DFT results

a-InGaZnO4 slab with 6.9 surface OH per nm², reaction Ru(tmm)(CO)3 → Ru(tmm)(CO)2* + CO (Ru(tmm)(CO)3 = tricarbonyl(trimethylenemethane)ruthenium), A = 1.16 nm² per cell | r²SCAN+rVV10 (remark: one patch of a glass that a learned potential made; the slab has a lower form) | final-state (FS) bond length of the new Ru–O bond: 2.23 Å
the reaction CHC* + O* → C2* + OH* on Cu(111) | rev-vdW-DF2 | C-H bond length in the transition state (breaking bond): 1.40 Å | d(H–O) at the transition state for the incipient bond: 1.24 Å | imaginary frequency of the transition state (magnitude, rigid slab): 1404 1/cm | net QTAIM charge on the adsorbate in the transition state: -1.47 e | E_ZPE(TS) − E_ZPE(IS): -0.13 eV
the aqueous cleavage of the Ge-F bond of Ge(OH)3-F by H3PO4, 3 further explicit waters, etchant at 1 mol/L, associative path | r²SCAN-D4/SMD//B3LYP-D4 (remark: this method missed its lab check) | activation free energy at 25 °C (largest rise from the reactants or any earlier minimum): 38.0 kJ mol⁻¹ | log10 of the pseudo-first-order Eyring rate constant per bond in s⁻¹ at 25 °C and 1 mol/L etchant: 6.1
molecule of O2 occupying an interstice in an amorphous oxide of In and Ga in the atomic ratio 1:1, adjacent to a void, where the charge 0 state is a triplet O2 molecule with no metal bound to either O, Fermi energy at the conduction band edge, relative to gaseous O2 | r2SCAN (remark: a learned potential made the glass; not checked against measurements, and a related check on crystals missed; without dispersion; one site in one model) | formation energy at charge 0: 0.57 eV | formation energy at charge -1: 0.36 eV | formation energy at charge -2: 0.62 eV
IrH(PF3)2 adsorbate on Ir(111) | optB88-vdW//rev-vdW-DF2 (remark: the same calculation in rev-vdW-DF2 missed its lab check; some starts fell apart, so it may be short-lived) | formation energy relative to Ir(s), HF(g), PH3(g) and H2(g): -5.75 eV
shorted FeCAP made of (001)-oriented Pca21 Hf0.5Zr0.5O2 and W(110) electrodes, 8 cation planes thick, ordered alloy, bcc W strained to fit the film, abrupt single-domain model, polarization counted from cubic fluorite, with La in place of all the outermost cations and 1/2 O removed for each outermost cation at its top interface, polarized away from the top interface, planes counted from the interface that the polarization points away from | r²SCAN+rVV10 (remark: not checked against measurements) | LDOS at EF (cation plane 7): 0.0086 per eV per cation | LDOS at EF (cation plane 8): 0.21 per eV per cation
HF/H3O⁺ pathway for Si–O cleavage of the SiO_xN_y model cluster Si(NHSiH3)2(OH)-OSiH3 in water, microsolvated by 3 additional H2O, c(preassociated etchant) = 1 mol/L, associative path | PBE0-D3(BJ)/SMD//B3LYP-D4 (remark: this method missed its lab check) | Gibbs energy of the third reaction intermediate (adduct) minus the summed Gibbs energies of the individual reactants at 25 °C: -23.9 kJ mol⁻¹ | G_rel of the 4th intermediate (adduct, 25 °C, separated reactants as reference): 3.6 kJ mol⁻¹ | G_rel of the 5th TS (Si-O bond scission, T = 25 °C, referenced to separated reactants): 16.9 kJ mol⁻¹ | Gibbs free energy of the product complex relative to the separated reactants at 25 °C: -10.7 kJ mol⁻¹
(3-aminopropyl)triethoxysilane adsorbed on bare Mo(110), molecularly adsorbed at 0.65 per nm² | vdW-DF2 | shortest interfacial N-Mo bond, adsorbate N to substrate Mo: 2.40 Å
a-InGaZnO (In:Ga:Zn = 5:1:3), Zn atom (bonded to 4 O at 1.92 to 1.99 Å), quenched, defect-free, sample ID 4 | HSE06 on r²SCAN geometries (remark: such values missed their lab check; a learned potential made the glass) | zinc-67 quadrupolar coupling C_Q: 17.0 MHz
the gas-phase reaction ZrCl3I → ZrCl3 + I | a collision-limit estimate on PBE0-D3(BJ) (remark: not checked against measurements) | upper-bound log10 k(p→∞) at 200 °C, with k in s⁻¹: -19.5 | upper-bound log10 k(p→∞) at 300 °C, with k in s⁻¹: -13.2 | upper-bound log10 k(p→∞) at 400 °C, with k in s⁻¹: -8.8
wurtzite GaN [P63mc], Os on Ga's site, net spin 0 μB at charge +1 and 1 μB at charge 0 | HSE06 (remark: such values missed their lab check) | reorganisation energy λ for q = +1, starting at the q = 0 equilibrium geometry: 0.68 eV | Huang–Rhys S of the final charge state +1 after a vertical transition at the geometry of charge state 0: 22 | ħΩ (charge +1, +1/0 configuration coordinate): 26 meV | reorganisation energy λ for q = 0, starting at the q = +1 equilibrium geometry: 0.60 eV | Huang–Rhys S of the final charge state 0 after a vertical transition at the geometry of charge state +1: 19 | ħΩ (charge 0, +1/0 configuration coordinate): 26 meV
amorphous Al2O3 with 7.2 OH per nm², reaction O-H* + AsH3 → O-AsH2* + H2, 1.11 nm² cell, gas at 10 Pa | transition-state theory on r²SCAN+rVV10 (remark: this method missed its lab check on sticking probabilities; a lower path may exist; one patch of a glass that a learned potential made; the slab has a lower form) | Arrhenius activation energy at 250 °C, relative to the adsorbed state: 1.82 eV | log10 of the pre-exponential factor for the reaction from the adsorbed state in s⁻¹ at 250 °C: 11.1 | decadic logarithm of the rate coefficient in s⁻¹ for reaction out of the adsorbed state at 250 °C: -6.4 | base-10 logarithm of the reactive sticking coefficient, 250 °C: -18.7